1. (010)-oriented orthorhombic Ag1 Cs2 Cu1 O4 surface (No. 38), film thickness 10.4 Å: HISS E_vac − E_VBM 5.35 eV
2. (100)-oriented monoclinic ordered In0.4Ga0.2Al0.4As surface (No. 5), film thickness 9.2 Å: r²SCAN-L E_vac − E_VBM 4.62 eV
3. (100)-oriented tetragonal Au1 S2 Tl1 surface (No. 127), film thickness 3.7 Å: r2SCAN E_vac − E_VBM 5.19 eV
4. (100)-oriented orthorhombic Ba2 Mg1 P2 surface (No. 36), film thickness 6.6 Å: r2SCAN E_vac − E_VBM 3.14 eV
5. Ag2HgGeS3Te (Cm), (010) surface, 12.0 Å film: HISS E_vac − E_VBM 6.62 eV
6. Cs2IrOCl5 (Cmcm), (001) surface, 8.6 Å film: HSE06 E_vac − E_VBM 7.21 eV
7. (110)-oriented monoclinic lanthanum dititanate surface (No. 12), film thickness 5.8 Å: HSE06 E_vac − E_VBM 7.02 eV
8. (001)-oriented orthorhombic ordered Ge0.25Si0.75 surface (No. 59), 10.9-Å-thick slab passivated with hydrogen: HSE06 E_vac − E_VBM 5.29 eV